Simulation summary

When MgZnPb2Br8 in C2/m is calculated with HSE06+D3(BJ), the theoretical smallest direct gap is 3.929 eV.

When rhombohedral perovskite potassium niobate ((10-10) plane strained biaxially by +0.5%) is calculated with RS-DDH, the theoretical smallest direct gap is 4.831 eV.

When Ca3Al2As4 in C2/c (+2.4% biaxial strain in the (010) plane) is calculated with DSH, the theoretical smallest direct gap is 2.033 eV.

We ran r²SCAN on rhombohedral Ag₂TlBiCl₆ in R3 and found that its theoretical smallest direct gap is 3.061 eV.